thermal TiSi2 ALD on Si-terminated C49-TiSi2(021) (a < c < b) using TiCl4/SiH3Cl cycles, doses: 10 Pa for 2 s then 100 Pa for 10 s, with 5 s purges
functional: a mean-field microkinetic model on rev-vdW-DF2 (worse than guessing on published processes)
remark: this model missed its lab check; some by-products' volatility is assumed; saturation is unsure, as dense layers rebuild the surface
lower limit of the ALD temperature window (scanned from 50 to 400 °C): 275 °C
upper edge of the ALD window within the scanned range of 50 to 400 °C: 400 °C

reaction InHBr2(g) → InBr2(g) + H(g)
functional: r2SCAN-D4//ωB97X-D3(BJ)
remark: not checked against measurements
bond strength (BDE, 0 K): 2.65 eV

cubic BN (boron nitride) [F-43m], S substituting for N, q = +1, no scattering by free electrons or holes
functional: PBEsol (partly with r2SCAN force constants) + T-matrix and Boltzmann transport
remark: the same calculation in r2SCAN missed its lab check on dopants that give free carriers; the defect's scattering is probably a little low
lattice thermal conductivity (LTC) with 1 × 10^17 defects/cm^3 at room temperature: 868 W m⁻¹ K⁻¹
lattice thermal conductivity (LTC) with 1 × 10^18 defects/cm^3 at room temperature: 858 W m⁻¹ K⁻¹
phononic thermal conductivity at room temperature with 1 × 10¹⁹ defects per cubic centimetre: 786 W m⁻¹ K⁻¹
kph (300 K, defect conc. 1e20 cm⁻³): 535 W m⁻¹ K⁻¹
lattice thermal conductivity at room temperature for a defect concentration of 1 × 10²¹ cm⁻³: 249 W m⁻¹ K⁻¹

free-standing ZrO2 slab (parent phase: antipolar orthorhombic Pbca, orientation: (211), cation layers: 4), pristine surface, indexed using lattice parameters 10.1, 5.3 and 5.1 Å
functional: r2SCAN+rVV10
remark: not checked against measurements; the k-mesh can miss a band edge
electron affinity measured from the bulk EC to the mean of the two surface vacuum levels: 3.08 eV

the gas-phase ion-pair formation e⁻ + TaF4(OH) → TaF3(OH)⁺ + F⁻ + e⁻
functional: r2SCAN-D4//ωB97X-D3(BJ)
remark: not checked against measurements
thermodynamic threshold (T = 0 K): 9.75 eV

cubic PtAg3 [Pm-3m], geometry optimized at the r²SCAN level
functional: r2SCAN + SOC
resistivity–mean free path product, constant-λ approximation: 11.2 ×10⁻¹⁶ Ω m²

aluminum–germanium neutral-atom pair in isolation, lowest electronic state found, positive when Ge carries the partial positive charge
functional: scalar-relativistic r2SCAN
μ(R = 0.5 Å): 0.72 D
μ(R = 0.6 Å): -1.28 D
μ(R = 0.7 Å): -0.37 D
μ(R = 0.8 Å): -0.48 D
μ(R = 0.9 Å): -0.68 D
μ(R = 1 Å): -0.86 D

P at the Σ9 (221)[1-10] symmetric tilt grain boundary in fcc Ir, one solute atom per 0.89 nm²
functional: RPBE
remark: the same calculation in r2SCAN missed its lab check
energy change on moving the solute from a substitutional site in bulk Ir to the most stable segregation site: -1.92 eV

the reaction CH2CHCHC* → CHCHCHC* + H* on Al/Sc-terminated Al3Sc(111)
functional: harmonic transition-state theory on optB88-vdW//rev-vdW-DF2
remark: the same calculation in rev-vdW-DF2 missed its lab check on barriers
200 °C forward rate constant, log10(k/s⁻¹): 5.2
300 °C forward rate constant, log10(k/s⁻¹): 6.6
400 °C forward rate constant, log10(k/s⁻¹): 7.5
log10 of the reverse rate constant in s⁻¹ at 300 °C, per site at unit coverages: 2.7

SiH4 adsorbed on Si-terminated ZrSi2(021) (axes c < a < b)
functional: detailed balance with unit sticking on rev-vdW-DF2
remark: this method missed its lab check on binding energies
log10 of the desorption rate constant in s⁻¹ at 200 °C: 11.6
log10 of the desorption rate constant in s⁻¹ at 300 °C: 12.1
log10 of the desorption rate constant in s⁻¹ at 400 °C: 12.4

monoclinic InGaZnO4 (IGZO) [P2/m], Si-N pair (Si_Ga–N_O), Ga and Zn ordered in rows, charge +2, on the O site with 2 Ga at 1.90 Å and 2 Zn at 1.99 to 2.34 Å, atom: Si with 4 O at 1.64 to 1.82 Å and 1 N at 1.74 Å, part of the defect
functional: PBEsol ΔSCF on r2SCAN geometries
remark: such values missed their lab check; the frozen core may make Si's shifts 10 to 20% too large
Si 2p core-level binding energy shift relative to substitutional Si on the Ga site in charge state +1: 0.22 eV

zinc-blende ZnS, Sb substituting for S
functional: hybrid DFT (HSE06)
remark: not checked against measurements
lowest charge state that is stable: -1 e

bare monoclinic HfO2(-111), surface Hf atom (bonded to 6 O, and to S of the adsorbate; 1.3 Å below the adsorbate-free surface's top heavy atom) beside reacted EtSH (split into C2H5S (on Hf) and H (on O)), coverage 0.76 per nm²
functional: PBEsol ΔSCF on r2SCAN+rVV10 geometries
remark: its lab check passed, but had no case like this; other products may be lower; less sure for a transition metal in a compound
XPS chemical shift of Hf 4f7/2 from the substrate component: -0.17 eV

rock salt AlN with In on 4.17% of the cation sites, stress-free, one quasi-random Al46In2N48 cell
functional: r2SCAN+rVV10
volume per cation site: 16.82 Å^3

gaseous Ni(CO)3(OH2), name: aquatricarbonylnickel
functional: B2GP-PLYP-D3(BJ)//ωB97X-D3(BJ)
remark: not checked against measurements; spin-contaminated
EA_ad (anion is a loosely bound fragment complex): 0.87 eV
anion vertical detachment energy (anion consists of loosely bound fragments): 1.37 eV

inward diffusion of O at the Al-terminated Al3Ti(110) surface, 1.4 O atoms/nm², from its most stable site up to 2.15 Å deep to that 2.15 to 5 Å deep
functional: r2SCAN+rVV10 + harmonic transition-state theory on rescaled rev-vdW-DF2 geometries and vibrations
remark: not checked against measurements
log₁₀[k(200 °C)/s⁻¹]: 7.5
log₁₀[k(300 °C)/s⁻¹]: 8.4
log₁₀[k(400 °C)/s⁻¹]: 9.1